We ran r²SCAN+rVV10 on TaOIBrCl (space group C2/m) and found that its NN Ta–O separation is 1.92 angstrom, its NN Ta–Cl separation is 2.28 angstrom, its NN Ta–I separation is 2.65 angstrom and its NN Ta–Br separation is 2.70 angstrom.
When C14H12ClNO3S (space group P-1) is calculated with r²SCAN+rVV10, the NN H–N separation is 1.02 angstrom, the NN C–H separation is 1.08 angstrom, the NN C–O separation is 1.22 angstrom, the distance between nearest carbon atoms is 1.38 angstrom, the NN O–S separation is 1.43 angstrom and the NN C–Cl separation is 1.73 angstrom.
When Ga4Pt3RhSr2 (space group P-4m2) is calculated with r2SCAN meta-GGA, the NN Pt–Ga separation is 2.51 angstrom, the NN Rh–Ga separation is 2.51 angstrom and the NN Sr–Ga separation is 3.31 angstrom.
When Ta3MoS6 (space group P6322) is calculated with r2SCAN meta-GGA, the NN Mo–S separation is 2.44 angstrom and the NN Ta–S separation is 2.47 angstrom.
When RuNi3La2P4 (space group P-4m2) is calculated with r2SCAN meta-GGA, the NN Ni–P separation is 2.28 angstrom, the NN Ru–P separation is 2.40 angstrom and the NN La–P separation is 3.06 angstrom.
When ordered Hf0.75Ti0.25Te2 (space group R-3m) is calculated with r²SCAN+rVV10, the NN Ti–Te separation is 2.81 angstrom and the NN Hf–Te separation is 2.87 angstrom.
When Zn6CuTi2 (space group Cmmm) is calculated with r2SCAN meta-GGA, the distance between nearest zinc atoms is 2.39 angstrom, the NN Cu–Zn separation is 2.42 angstrom and the NN Ti–Zn separation is 2.79 angstrom.
We ran r2SCAN meta-GGA on SnTaSb (space group Fddd) and found that its distance between nearest tantalum atoms is 2.83 angstrom, its NN Ta–Sn separation is 2.88 angstrom and its distance between nearest antimony atoms is 2.90 angstrom.
We ran r2SCAN meta-GGA on KIrF5 (space group C2/c) and found that its NN Ir–F separation is 1.92 angstrom and its NN K–F separation is 2.69 angstrom.
We ran r2SCAN meta-GGA on Ag4Mg2YLa (space group R-3m) and found that its NN Y–Ag separation is 2.91 angstrom, its NN Mg–Ag separation is 2.92 angstrom and its NN La–Ag separation is 3.18 angstrom.
We ran r²SCAN+U on NiLaBaO4 (space group I4mm) and found that its NN Ni–O separation is 1.96 angstrom, its NN La–O separation is 2.44 angstrom and its NN Ba–O separation is 2.56 angstrom.
We ran r2SCAN meta-GGA on InPt3Y2Si4 (space group P-4m2) and found that its NN Pt–Si separation is 2.35 angstrom, its NN In–Si separation is 2.62 angstrom and its NN Y–Si separation is 3.14 angstrom.
When NiMn3Hf2 (space group R-3m) is calculated with r2SCAN meta-GGA, the NN Mn–Ni separation is 2.50 angstrom and the NN Hf–Mn separation is 2.92 angstrom.
When Tl9Pd13 (space group P-3m1) is calculated with r2SCAN meta-GGA, the NN Pd–Tl separation is 2.73 angstrom.
When C18H10Cl2N2 (space group P21/c) is calculated with r²SCAN+rVV10, the NN H–N separation is 1.01 angstrom, the NN C–H separation is 1.08 angstrom, the NN C–N separation is 1.38 angstrom, the distance between nearest carbon atoms is 1.39 angstrom and the NN C–Cl separation is 1.74 angstrom.
We ran r2SCAN meta-GGA on Ni6CoFe (space group P4/mmm) and found that its NN Co–Ni separation is 2.47 angstrom, its distance between nearest nickel atoms is 2.47 angstrom and its NN Fe–Ni separation is 2.48 angstrom.
We ran r2SCAN meta-GGA on SnAl2Pd9 (space group P4/mmm) and found that its NN Pd–Al separation is 2.73 angstrom, its distance between nearest palladium atoms is 2.73 angstrom and its NN Pd–Sn separation is 2.78 angstrom.
We ran r²SCAN+U on Co3P4O14 (space group P-1) and found that its NN P–O separation is 1.48 angstrom and its NN Co–O separation is 1.84 angstrom.
We ran r2SCAN meta-GGA on Au2PdSc3 (space group P4/mmm) and found that its NN Sc–Pd separation is 2.87 angstrom and its NN Sc–Au separation is 2.91 angstrom.
We ran r²SCAN+rVV10 on C22H24Cd2N10O12S2 (space group P-1) and found that its NN C–H separation is 1.08 angstrom, its NN C–N separation is 1.15 angstrom, its NN O–N separation is 1.23 angstrom, its NN C–S separation is 1.80 angstrom and its NN Cd–N separation is 2.39 angstrom.
We ran r2SCAN meta-GGA on AgCoLa5 (space group C2/c) and found that its NN La–Co separation is 2.44 angstrom and its NN La–Ag separation is 3.07 angstrom.
We ran r2SCAN meta-GGA on Y6GeC2S3 (space group C2/m) and found that its NN Y–C separation is 2.51 angstrom, its NN Y–S separation is 2.73 angstrom and its NN Y–Ge separation is 2.77 angstrom.
We ran r2SCAN meta-GGA on YRu4Sn6 (space group I-42m) and found that its NN Ru–Sn separation is 2.58 angstrom and its NN Y–Ru separation is 3.25 angstrom.
We ran r2SCAN meta-GGA on Hf4WIn3 (space group P4/mmm) and found that its NN Hf–W separation is 2.82 angstrom and its NN Hf–In separation is 3.06 angstrom.